Computed values

Compound  Method  Stark difference dipole [D]
hBN with C on B(0,-1) B(0,0) B(1,0) N(-1,-2) N(0,-1) N(0,-2)  r2SCAN Berry phase and orbital centroids  14.1